Simulation summary

formula; symmetry; case; method; result
(110)-oriented CeP6Si2 surface; Cmc2_1, orthorhombic; terminated by 2 P over SiP2 and, on the other side, terminated by P over 2 P, CeSiP, SiP, P, Ce and P; r²SCAN; "mean specific surface energy 0.91 J/m^2; mean direction-averaged surface stress (tensile positive) 1.3 N/m"
(11-20)-oriented Al9BaFe2 surface; P6/mmm, hexagonal; terminated by 2 Al over 2 Al and BaFe2Al3 and, on the other side, terminated by 2 Al over BaFe2Al3; r²SCAN; "mean specific surface energy 1.35 J/m^2; mean direction-averaged surface stress (tensile positive) 0.0 N/m"
(11-21)-oriented epsilon-diiron nitride surface; -; terminated by N over 3 Fe and, on the other side, terminated by 3 Fe over 2 N; r²SCAN; "mean specific surface energy 1.16 J/m^2; mean direction-averaged surface stress (tensile positive) 2.1 N/m"
Mg4Rh3Cu; I4/mmm; (001) surface, ending in 2 Mg over 2 Rh and, on the other side, ending in RhCu over 2 Mg; r²SCAN; "mean specific surface energy 1.61 J/m^2; mean direction-averaged surface stress (tensile positive) 0.7 N/m"
(100)-oriented In7Sr11 surface; Fm-3m, cubic; terminated by a half layer of Sr over 4 Sr and 4 In and, on the other side, terminated by a half layer of Sr over Sr6In4; r²SCAN; "mean specific surface energy 0.58 J/m^2; mean direction-averaged surface stress (tensile positive) 0.3 N/m"
(001)-oriented post-perovskite magnesium metagermanate surface; Cmcm, orthorhombic; terminated by O over Ge and, on the other side, terminated by MgO over O; r²SCAN; "mean specific surface energy 1.02 J/m^2; offset of occupied surface levels above the VB edge 0.83 eV; mean direction-averaged surface stress (tensile positive) -5.1 N/m"
(10-11)-oriented Al2Ni4ScZr surface; P-6m2, hexagonal; terminated by Sc over Ni and, on the other side, terminated by Al over Zr; r²SCAN; "mean specific surface energy 2.12 J/m^2; mean direction-averaged surface stress (tensile positive) 1.2 N/m"
NaFeF3; Cmcm; (001) surface, ending in NaF over F and, on the other side, ending in F over Fe; r²SCAN+U; "mean specific surface energy 0.56 J/m^2; offset of occupied surface levels above the VB edge 0.24 eV; empty surface state depth below EC 0.26 eV; mean direction-averaged surface stress (tensile positive) -0.2 N/m"
Ba2DyCu3O7; Pmmm; (010) surface, ending in Cu3O4 over Ba2DyO3 and, on the other side, ending in Ba2DyO3 over Cu3O4; r²SCAN; "mean specific surface energy 1.14 J/m^2; mean direction-averaged surface stress (tensile positive) 2.5 N/m"
Nb4Co4Si7; I4/mmm; (101) surface, ending in NbSi2 (out of NbSi3) over 2 Co and, on the other side, ending in Si (out of NbSi3) over Si; r²SCAN; "mean specific surface energy 2.46 J/m^2; mean direction-averaged surface stress (tensile positive) 2.1 N/m"
(001)-oriented CoO6Sr3Zn surface; C2/c, monoclinic; terminated by Sr over O and, on the other side, terminated by O over SrZn; r²SCAN+U; "mean specific surface energy 1.19 J/m^2; offset of occupied surface levels above the VB edge 0.32 eV; mean direction-averaged surface stress (tensile positive) 0.5 N/m"
Sc2TeSe; R3m; (10-11) surface, ending in Te over Sc and, on the other side, ending in Se over Sc; r²SCAN; "mean specific surface energy 0.83 J/m^2; mean direction-averaged surface stress (tensile positive) 0.6 N/m"
rubidium tetracyanoplatinate(II) (Rb2Pt(CN)4); Imma, orthorhombic; (101) slab, terminated by N over C and, on the other side, terminated by N over Rb; r²SCAN; "mean specific surface energy 0.15 J/m^2; mean direction-averaged surface stress (tensile positive) 0.1 N/m"
(0001)-oriented C2MgZr3 surface; P6_3/mmc, hexagonal; terminated by Zr over C and, on the other side, terminated by Mg over Zr; r²SCAN; "mean specific surface energy 1.21 J/m^2; mean direction-averaged surface stress (tensile positive) 0.6 N/m"
(001)-oriented As7Ca4Ir8 surface; P2_1/m, monoclinic; terminated by Ir over As and CaAs and, on the other side, terminated by Ca over Ir; r²SCAN; "mean specific surface energy 1.02 J/m^2; mean direction-averaged surface stress (tensile positive) 0.7 N/m"
(01-12)-oriented C5N3Zr8 surface; R-3m, rhombohedral; terminated by Zr4C3N over Zr4C2N2 and, on the other side, terminated by Zr4C2N2 over Zr4C3N; r²SCAN; "mean specific surface energy 1.64 J/m^2; mean direction-averaged surface stress (tensile positive) 2.7 N/m"
(100)-oriented N4Ti3V surface; Pm-3m, cubic; terminated by TiVN2 over Ti2N2 and, on the other side, terminated by Ti2N2 over TiVN2; r²SCAN; "mean specific surface energy 1.51 J/m^2; mean direction-averaged surface stress (tensile positive) 4.5 N/m"
(010)-oriented GePd3Y4 surface; Pmm2, orthorhombic; terminated by Y2Pd2 over Y2PdGe and, on the other side, terminated by Y2PdGe over Y2Pd2; r²SCAN; "mean specific surface energy 1.29 J/m^2; mean direction-averaged surface stress (tensile positive) 1.2 N/m"
(111)-oriented Ag2HgSe2SnTe2 surface; Fmm2, orthorhombic; terminated by a half layer of Te over Hg and, on the other side, terminated by a half layer of Te over Ag; r²SCAN+rVV10; "mean specific surface energy 0.46 J/m^2; mean direction-averaged surface stress (tensile positive) 0.3 N/m"
CaZn7O8; P3m1; (11-20) surface, ending in O over Zn4O2 and, on the other side, ending in CaZn3O4 over O; r²SCAN; "mean specific surface energy 0.99 J/m^2; mean direction-averaged surface stress (tensile positive) -0.1 N/m"
Fe2P-type Pt2Ge; P-62m; (0001) surface, ending in Pt3Ge2 over Pt3Ge and, on the other side, ending in Pt3Ge over Pt3Ge2; r²SCAN; "mean specific surface energy 1.36 J/m^2; mean direction-averaged surface stress (tensile positive) 2.0 N/m"
(10-10)-oriented PdS2V surface; P-6m2, hexagonal; terminated by PdS2 over V and, on the other side, terminated by V over PdS2; r²SCAN; "mean specific surface energy 1.00 J/m^2; mean direction-averaged surface stress (tensile positive) 0.2 N/m"
(0001)-oriented hexagonal GaMnPt surface; P6_3/mmc, hexagonal; terminated by Mn over PtGa and, on the other side, terminated by PtGa over Mn; r²SCAN; "mean specific surface energy 1.27 J/m^2; mean direction-averaged surface stress (tensile positive) 1.4 N/m"
(100)-oriented La4NiSn8 surface; Pmm2, orthorhombic; terminated by La2NiSn4 over La2Sn4 and, on the other side, terminated by La2Sn4 over La2NiSn4; r²SCAN; "mean specific surface energy 0.87 J/m^2; mean direction-averaged surface stress (tensile positive) 0.9 N/m"
(10-1)-oriented Ni4P4Ti3 surface; Pm, monoclinic; terminated by a half layer of P over Ti and, on the other side, terminated by a half layer of P over TiP; r²SCAN; "mean specific surface energy 2.06 J/m^2; mean direction-averaged surface stress (tensile positive) 1.1 N/m"
(010)-oriented Al4Ba7Ge9 surface; Fmm2, orthorhombic; terminated by 2 Ba over Ge and, on the other side, terminated by Al over BaGe3; r²SCAN; "mean specific surface energy 0.73 J/m^2; mean direction-averaged surface stress (tensile positive) 0.7 N/m"
(111)-oriented O11Sr4Ti4 surface; Amm2, orthorhombic; terminated by Sr2O5 over 2 Ti and, on the other side, terminated by 2 Ti over Sr2O6; r²SCAN; "mean specific surface energy 1.28 J/m^2; mean direction-averaged surface stress (tensile positive) -1.6 N/m"
(101)-oriented BiLa2 surface; I4/mmm, tetragonal; terminated by La over La and Bi and, on the other side, terminated by La over Bi; r²SCAN+rVV10; "mean specific surface energy 1.04 J/m^2; mean direction-averaged surface stress (tensile positive) 1.0 N/m"
(011)-oriented Ru3W surface; Pmm2, orthorhombic; terminated by a half layer of Ru over W and, on the other side, terminated by a half layer of Ru over Ru and Ru; r²SCAN; "mean specific surface energy 3.26 J/m^2; mean direction-averaged surface stress (tensile positive) 2.6 N/m"
(100)-oriented Al4Au3GaSr2 surface; P-4m2, tetragonal; terminated by SrAuGaAl2 over SrAu2Al2 and, on the other side, terminated by SrAu2Al2 over SrAuGaAl2; r²SCAN; "mean specific surface energy 1.00 J/m^2; mean direction-averaged surface stress (tensile positive) 1.1 N/m"
cadmium diarsenide (CdAs2); I4_122, tetragonal; (100) slab, terminated by As over 2 Cd and, on the other side, terminated by 2 As over As; r²SCAN+rVV10; "mean specific surface energy 0.68 J/m^2; offset of occupied surface levels above the VB edge 0.15 eV; empty surface state depth below EC 0.16 eV; mean direction-averaged surface stress (tensile positive) 0.7 N/m"
copper vanadium selenide (Cu3VSe4); P-43m, cubic; (111) slab, terminated by V over 3 Se and, on the other side, terminated by 3 Cu over Se; r²SCAN; "mean specific surface energy 0.61 J/m^2; mean direction-averaged surface stress (tensile positive) 0.3 N/m"